| formula | space group | case | measured | theory | calculated E_gap [eV] |
|---|---|---|---|---|---|
| Sr2CuPd3P4 | P-4m2 | - | - | AM05 | 0.00 |
| MgScIr4 | F-43m | +1% uniaxial strain along [111] | - | LDA | 0.00 |
| SmIr3B | Pm-3m | - | - | PBEsol | 0.00 |
| CsK2Au3Sb2 | R-3m | - | - | HSE06 | 1.55 |
| Au5AsS4 | P-1 | - | - | optPBE-vdW | 0.00 |
| Mg2Al | Pnma | - | - | LDA | 0.00 |
| Rb2NiF5 | P4/mmm | spins ferromagnetic | - | PBEsol | 0.00 |
| As2S3 | P-1 | +1% uniaxial deformation along [010] | unstrained As2S3 (phase not stated): band gap 2.44 eV | MS-B86bl | 2.31 |